[AM05] TiAu₂ (space group #139): density of states within about 0.2 eV of the Fermi energy = 0.721 states/eV per atom, Fermi velocity averaged over the Fermi surface = 1.852 10⁵ m/s, near-EF spin polarization = 19.17 %, highest spin moment of any atom = 0.199 μ_B
[r2SCAN meta-GGA] In₂B₃P₂Sb₃ (space group #44), fixed In₂B₃As₂Sb₃ cell: density of states within about 0.2 eV of the Fermi energy = 0.180 states/eV per atom
[TM] AuSnSb₂ (space group #65), under 2 GPa pressure (remark: doubtful): density of states within about 0.2 eV of the Fermi energy = 0.431 states/eV per atom
[rev-vdW-DF2] BaPdCuGa (space group #160), +3% biaxial strain parallel to (0001): density of states within about 0.2 eV of the Fermi energy = 0.590 states/eV per atom, Fermi velocity averaged over the Fermi surface = 5.186 10⁵ m/s, strain energy = 18.67 meV atom⁻¹, average in-plane stress (σxx + σyy)/2 (tensile > 0) = 3.980 GPa